CeY2PuO8 in Pmmm was studied in r2SCAN shifted to the HSE06 gap, where its calculated onset above band gap equals 0.51 eV, its onset of direct absorption at 10 per μm equals 2.22 eV, its direct absorption at 589 nm equals 0.39 per μm and its efficiency of an ideal solar cell 0.5 μm thick by direct absorption equals 15.4 %.

Within DFT-r2SCAN, Y2Zn5Al3 in P-4m2, no. 115 is found to have a calculated band gap of 0.00 eV.

Sc2PtZn in Fm-3m, no. 225 was studied in DFT-r2SCAN, where its unscreened plasma energy of free electrons equals 4.54 eV, its lowest plasmon equals 13.43 eV, its plasmonic quality −ε1/ε2 at 633 nm equals 0.40, its sunlight absorbed by an opaque piece equals 43 %, its daylight through a 10 nm film equals 57 % and its mean interband ε2 from 800 to 2500 nm equals 32.

Within r2SCAN+rVV10, Ba2SiTe4 in P2_1/m, no. 11 is found to have a gap slope with pressure of -79.3 meV/GPa, a calculated gap slope with log volume of 2.05 eV, a calculated least direct gap slope with log volume of 2.23 eV and a hydrostatic bulk modulus of 25.9 GPa.

Ti4Mn3Co in P4/mmm, no. 123 was studied in DFT-r2SCAN, where its permittivity at 633 nm (ε1) equals 7.8 and its permittivity at 633 nm (ε2) equals 23.

Within r2SCAN+SOC, Cs3Tl3SrBr8 in R-3m is found to have a valence spin splitting of 0.00 meV, a valence spin splitting coefficient α of 0.00 eV Å, a conduction spin splitting of 0.00 meV and a conduction spin splitting coefficient α of 0.00 eV Å.

Na3In3SnS8 in R-3m, no. 166 was studied in DFT-r2SCAN, where its volume equals 22.3 Å³/atom.

ScPt2B in P6_222, no. 180 was studied in DFT-r2SCAN, where its bulk modulus equals 190 GPa.